First-principles data

We ran r2SCAN+rVV10 on a gain peak (mostly the antisymmetric C-H stretch of CH2 bonded to C and Si) in the infrared difference spectrum (after less before, reacting groups only, field normal to the surface, 20 cm-1 line width) of the step Si-H* + Si(nPr)Cl3 → Si-Si(nPr)Cl2* + HCl on H/Si(100)-(2×1) at 1 ML coverage (one H on each dimerized Si) (cell covering 1.2 square nanometres) (remark: the product may have lower forms) and found that its harmonic wavenumber is 3046 cm-1.

When the band of the Si-H stretch of SiH bonded to two Cl and O (one mode per cell) at the reacting site before the step O-SiHCl2* + H2O → O-SiHCl(OH)* + HCl (earlier: SiHCl3 binds at O-H and loses Cl as HCl) on amorphous SiO2 slab bearing 4.1 OH per square nanometer of surface (cell covering 1.5 square nanometres) is calculated with DFT (PBEsol) (remark: such values missed their lab check in r2SCAN+rVV10; one small patch, and a learned potential made the glass), the harmonic wavenumber is 2247 cm-1.